Calculated properties

With GFN1-xTB (tight binding), we obtain for Ti2S (#194) a near-Fermi-level density of states (DOS, window half-width ≈ 0.2 eV) of 2.942 states/eV per atom. Calculations on HfRhNiCu (#47) ((001) in-plane biaxial strain of -0.8%) with HSE06 yield a near-Fermi-level density of states (DOS, window half-width ≈ 0.2 eV) of 0.205 states/eV per atom, a Fermi-surface average of v_F of 3.655 10⁵ m/s, an energy relative to the unstrained structure of 1.536 meV/atom and an average in-plane stress (σ_xx + σ_yy)/2 (tensile > 0) of -2.249 GPa. With r²SCAN, we obtain for LiMoOsGa (#216) a near-Fermi-level density of states (DOS, window half-width ≈ 0.2 eV) of 0.102 states/eV per atom. With HSE06, we obtain for Sc2SeS (P63/mmc) a near-Fermi-level density of states (DOS, window half-width ≈ 0.2 eV) of 0.241 states/eV per atom. Calculations on TiNbVW (#216) ((001) in-plane biaxial strain of +1.5%) with PBEsol+SOC yield a near-Fermi-level density of states (DOS, window half-width ≈ 0.2 eV) of 1.705 states/eV per atom and a Fermi-surface average of v_F of 3.650 10⁵ m/s. Calculations on Ag with AM05 yield a near-Fermi-level density of states (DOS, window half-width ≈ 0.2 eV) of 0.262 states/eV per atom, a Fermi-surface average of v_F of 14.22 10⁵ m/s, an intraband plasma frequency ω_p (isotropic average) of 9.203 eV and a directionally averaged resistivity–mean free path product of 8.368 10⁻¹⁶ Ω m². Experimentally, it has a plasma energy of 9.01 eV. Calculations on B2 YZn (#221) with LDA+SOC yield a near-Fermi-level density of states (DOS, window half-width ≈ 0.2 eV) of 1.186 states/eV per atom and a Fermi-surface average of v_F of 2.769 10⁵ m/s. Calculations on W2MoSi (#40) (keeping the V2MoSi lattice) with r2SCAN+SOC yield a near-Fermi-level density of states (DOS, window half-width ≈ 0.2 eV) of 0.377 states/eV per atom. Calculations on tetragonal VIr with revTPSS yield a near-Fermi-level density of states (DOS, window half-width ≈ 0.2 eV) of 1.059 states/eV per atom and a Fermi-surface average of v_F of 4.548 10⁵ m/s. Calculations on W2RuAg (Cmmm) with rSCAN yield a near-Fermi-level density of states (DOS, window half-width ≈ 0.2 eV) of 0.613 states/eV per atom. Calculations on Hf3C2 (R-3m) with HSE06 yield a near-Fermi-level density of states (DOS, window half-width ≈ 0.2 eV) of 0.402 states/eV per atom. Calculations on Ca6Mg2N (#225) with r2SCAN+D4 yield a near-Fermi-level density of states (DOS, window half-width ≈ 0.2 eV) of 0.739 states/eV per atom. Calculations on Pd2AuIn2 (#156) with SG4 yield a near-Fermi-level density of states (DOS, window half-width ≈ 0.2 eV) of 0.393 states/eV per atom. With LDA, we obtain for Sn2TiSe6 (#12) a near-Fermi-level density of states (DOS, window half-width ≈ 0.2 eV) of 0.396 states/eV per atom. Calculations on Ag2Rh5 (#139) with r2SCAN+D3(BJ)-ATM yield a near-Fermi-level density of states (DOS, window half-width ≈ 0.2 eV) of 1.106 states/eV per atom. Calculations on Ba3GeN (#221) (keeping the Ba3SnN lattice) with LDA yield a near-Fermi-level density of states (DOS, window half-width ≈ 0.2 eV) of 1.438 states/eV per atom. Calculations on HgGa4P4Te (#160) with AM05 yield a near-Fermi-level density of states (DOS, window half-width ≈ 0.2 eV) of 0.054 states/eV per atom. Calculations on BaAuSn (#44) with rev-vdW-DF2 yield a near-Fermi-level density of states (DOS, window half-width ≈ 0.2 eV) of 0.376 states/eV per atom. With r2SCAN+SOC, we obtain for YMoC2 (#194) a near-Fermi-level density of states (DOS, window half-width ≈ 0.2 eV) of 0.413 states/eV per atom. With LDA (VWN), we obtain for AlLaNi2As2 (#164) a near-Fermi-level density of states (DOS, window half-width ≈ 0.2 eV) of 0.151 states/eV per atom. With WC, we obtain for Ti4Co3Cu (#47) (under +4.5% shear between [100] and [010]) a near-Fermi-level density of states (DOS, window half-width ≈ 0.2 eV) of 1.063 states/eV per atom and a spin polarisation in the vicinity of the Fermi level of 21.89 %. Calculations on Mg2YPd2 (#139) with HISS yield a near-Fermi-level density of states (DOS, window half-width ≈ 0.2 eV) of 0.423 states/eV per atom. Calculations on GaSc2BP4 (#6) with rev-vdW-DF2 yield a near-Fermi-level density of states (DOS, window half-width ≈ 0.2 eV) of 0.211 states/eV per atom. With optB88-vdW, we obtain for NiCu2 (C2/m) (on the lattice of PtCu2) (remark: doubtful: the average over energy may be far from the value at the Fermi level itself, and can even change the other way) a near-Fermi-level density of states (DOS, window half-width ≈ 0.2 eV) of 0.916 states/eV per atom.